Computed values

We ran RPBE//r2SCAN+rVV10 on the etch step (*O)2(*S)SiF + HF(g) + NH3(g) → (*O)(*S)SiF2 + *OH + NH3(g) (HF breaking the Si-O back bond, with NH3 as the proton's relay; S in place of one of the site's O neighbours) on OH-terminated α-cristobalite SiO2(101) (4.9 single silanols/nm²) (1.63 nm^2 surface supercell) (remark: not checked against measurements; a better way to the gas may need less; the product is barely a minimum) and found that its desorption energy of the product molecule is 0.03 eV.